## FeGaGe (F-43m)
RPA@PBEsol results
remark: doubtful: it includes the strain energy of another functional's geometry
formation energy per atom: 0.09 eV atom⁻¹

## orthorhombic La2RhPd (Amm2, orthorhombic)
DFT (r2SCAN) results
formation energy per atom: -0.83 eV atom⁻¹

## tetragonal Cu2GaBSe4 (I-4, tetragonal)
PET-MAD-S 1.6 (machine-learned potential) results
formation energy per atom: -0.38 eV atom⁻¹

## cubic Mo6PtRh (Pm-3, cubic)
hybrid DFT (HSE06) results
remark: doubtful: it includes the strain energy of another functional's geometry
formation energy per atom: -0.01 eV atom⁻¹

## cubic TaNiCuZn (F-43m, cubic)
hybrid DFT (HSE06) results
remark: doubtful: it includes the strain energy of another functional's geometry
formation energy per atom: -0.10 eV atom⁻¹

## monoclinic PtCl2Br2 (P2/m, monoclinic)
rVV10 results
formation energy per atom: -0.59 eV atom⁻¹

## tetragonal Zr2CuAs4 (P-4m2, tetragonal)
DFT-LDA results
remark: doubtful: it includes the strain energy of another functional's geometry
formation energy per atom: -0.75 eV atom⁻¹

## tetragonal LaAu2Zn2B (P4/mmm, tetragonal)
LAK results
formation energy per atom: -0.17 eV atom⁻¹

## tetragonal CdMnSn (P4/nmm, tetragonal)
optB86b-vdW results
remark: not the ground state; doubtful: it includes the strain energy of another functional's geometry
formation energy per atom: 0.15 eV atom⁻¹

## trigonal InGa3Al2P6 (P3m1, trigonal)
DFT-LDA results
formation energy per atom: -0.42 eV atom⁻¹

## tetragonal Mn2FeCoAl8 (I4/mmm, tetragonal)
MS0 results
remark: doubtful
formation energy per atom: -0.34 eV atom⁻¹

## tetragonal CuHg2GaSe4 (I-4, tetragonal)
SevenNet-0 (machine-learned potential) results
formation energy per atom: -0.35 eV atom⁻¹